{"formula": "amorphous oxide of In and Zn in the atomic ratio 1:3", "case": "O atom (bonded to 4 Zn at 1.94 to 2.08 Å), sample 3, generated by quenching, no defect introduced", "xc": "r2SCAN", "remark": "such values missed their lab check; a learned potential made the glass", "¹⁷O quadrupole coupling constant (C_Q) [MHz]": 3.35, "electric-field-gradient (EFG) asymmetry η": 0.89}
{"formula": "CH3CHCHC adspecies on the Si termination of tetragonal WSi2(112)", "xc": "rev-vdW-DF2", "remark": "this method missed its lab check", "formation energy ΔE_f with respect to gaseous CH4 and H2 [eV]": 3.05}